Calculated properties

TiO2-terminated tetragonal SrTiO3(001), initially bare, with 2.5 O per nm² each replaced by 2 Br, cell area 1.21 nm²
functional: RPBE//r²SCAN+rVV10
remark: a rebuilt layer, which a real surface needn't reach
shift of the vacuum level from the unmodified surface (against the potential deep in the slab): 1.50 eV